DFT results

formula  symmetry  functional  result
CuHfNS  P4/nmm  HSE06  theoretical lowest direct bandgap 1.92 eV
RbBrF$_6$  Fm-3m  PBE0  theoretical electronic band gap 6.22 eV
Ti$_3$Re$_3$GeSi$_2$  P-62m  r²SCAN  shear modulus 128 GPa; Young modulus 325 GPa
La$_2$NbReN$_6$  P2$_1$  HSE06  theoretical lowest direct bandgap 1.13 eV